| Crystal | Space group | System | Theory | Calculated Eg (direct) [eV] |
|---|---|---|---|---|
| rhombohedral ordered Hg₀.₂Cd₀.₈Se | R3m, No. 160 | - | r2SCAN | 0.490 |
| orthorhombic In₆PSb₅ | C222, No. 21 | external pressure of 2 GPa | HSE06 | 0.574 |
| tetragonal F₂SeSr₂ | I4/mmm, No. 139 | - | DD-PBE0 | 5.079 |
| tetragonal Cs₄CuO₂RbTe | P4/mmm, No. 123 | +2.25% shear deformation between [110] and [001] | evGW0@r2SCAN | 1.970 |
| monoclinic AlAsIn₂P₂ | Cm, No. 8 | external pressure of 1.5 GPa | HSE06 | 1.747 |
| rhombohedral FH₄Li₅ | R3̄m, No. 166 | - | PBEsol+D3(BJ) | 3.436 |
| In2AlSb3 | P3m1 | - | HSE12 | 1.095 |
| tetragonal ordered AlP₀.₂₅As₀.₂₅Sb₀.₅ | I4̄, No. 82 | - | M06-SX | 1.804 |